Calculations on Sr₄AgAuN₂ (Amm2, orthorhombic) with r2SCAN yield a stiffness coefficient c44 of 21.4 GPa, a stiffness coefficient c55 of 24.5 GPa and a stiffness coefficient c66 of 22.8 GPa.